Simulation summary

With DFT-HSE06, we obtain for the (001) surface plane of Mo₄AlS₈ [I-4m2] (t_film = 14.5 Å) an ionization potential of 5.64 eV.

With DFT-HSE06, we obtain for CoNi₅S₈ [I-4m2] a density of states within about 0.4 eV of the Fermi level of 0.315 states/eV per atom.

Calculations on the (010) surface plane of LaTl₅Te₄ [C2/m] (t_film = 6.9 Å) with DFT-r2SCAN yield an ionization potential of 4.41 eV.

Calculations on a C-for-B substitution (C_{B}) in tetragonal Cr₂B (1 of 8 replaced) with DFT-r2SCAN yield a density of states within about 0.4 eV of the Fermi level of 0.755 states/eV per atom.

With HSE12s, we obtain for AgSnCl3 [R-3] a calculated smallest direct gap of 3.900 eV.

Calculations on neutral antisite Cu on the Sn sublattice (Cu_{Sn}) in PdCuSn₄ [Fmmm] (24-atom simulation cell, with respect to the elemental phases) with DFT-PBEsol (remark: doubtful) yield a formation energy of 0.46 eV.

With optB86b-vdW, we obtain for the (11-20) surface plane of InBiSe₂ [R3m] (t_film = 8.4 Å) an electron affinity of 3.61 eV.

With DFT-HSE06, we obtain for Sn substituting for Se in chalcopyrite CuAlSe2 [I-42d] (1 in 16) (remark: doubtful: it includes the strain energy of another functional's geometry) a substitution energy of 3.70 eV.

With DFT-PBEsol, we obtain for N substituting for O (site 3 of 8) in NbTi3O8 [Cm] (1 in 24) a substitution energy of 2.53 eV.

With DFT-HSE06, we obtain for Ti₅Se₄ [I4/m] a density of states within about 0.4 eV of the Fermi level of 0.530 states/eV per atom.

With PBEsol+D3, we obtain for a Sn-for-As substitution (Sn_{As}) in K₂CaMgAs₂ [P-4m2] (1 of 8 replaced) a calculated widest gap near the Fermi level of 0.398 eV and a calculated gap between filled and empty levels of 0.044 eV.

With DFT-r2SCAN, we obtain for Sn₁₂Ge₂₉As [Cm] a lattice constant a of 7.301 Å, a lattice constant b of 12.62 Å and a lattice constant c of 24.25 Å.